Crystal & Symmetry & Theory & Volume [Å³/atom] \\
\hline
Ba$_2$YScTe$_5$ & Cmc2$_1$, no. 36 & r2SCAN+rVV10 & 35.6 \\
Ni2PtZn4 & I4/mmm & DFT (r2SCAN) & 13.9 \\
Hg3PuTe2F6 & C2/m & r2SCAN+rVV10 & 19.4 \\
CaRh2B2N & I4/mmm & DFT (r2SCAN) & 12.0 \\
Ba2LaAu6 & P6/mmm & DFT (r2SCAN) & 26.7 \\
Cu$_4$AgZn$_5$ & P4/mmm, no. 123 & DFT (r2SCAN) & 13.1 \\
BaAu3Si & R3m & DFT (r2SCAN) & 23.3 \\
Ni4GaAl3 & R3 & DFT (r2SCAN) & 12.0 \\
SrHf$_4$(PO$_4$)$_6$ & R$\bar{3}$, no. 148 & DFT (r2SCAN) & 14.5 \\
LaRhCuGe$_2$ & I$\bar{4}$m2, no. 119 & DFT (r2SCAN) & 18.5 \\
Co3Ni & I4/mmm & DFT (r2SCAN) & 10.7 \\
Sc$_2$MnCu$_3$ & P6$_3$/mmc, no. 194 & DFT (r2SCAN) & 15.4 \\
Hf$_2$Ir$_2$Sn & P4/mbm, no. 127 & DFT (r2SCAN) & 18.7 \\
MgFeF$_5$ & C2/c, no. 15 & r2SCAN+U & 12.3 \\
KHg(SO$_4$)$_2$ & P$\bar{3}$, no. 147 & DFT (r2SCAN) & 14.6 \\
SrCoF$_4$ & P2$_1$, no. 4 & r2SCAN+U & 13.8 \\
Zr2CoRh & P21/m & DFT (r2SCAN) & 17.2 \\
KTlRuF$_6$ & I$\bar{4}$m2, no. 119 & DFT (r2SCAN) & 16.7 \\
Ag3HBr4 & P21 & r2SCAN+rVV10 & 24.2 \\
Ba$_4$Tc$_3$O$_{10}$ & I4/mmm, no. 139 & DFT (r2SCAN) & 14.1 \\
ScVB$_3$ & Cmcm, no. 63 & DFT (r2SCAN) & 9.6 \\
YCu$_6$Au$_6$ & Immm, no. 71 & DFT (r2SCAN) & 15.6 \\
SrSnGeBr$_6$ & P4$_2$nm, no. 102 & r2SCAN+rVV10 & 34.6 \\
Rh$_4$SiSb$_3$ & Pm, no. 6 & DFT (r2SCAN) & 17.5 \\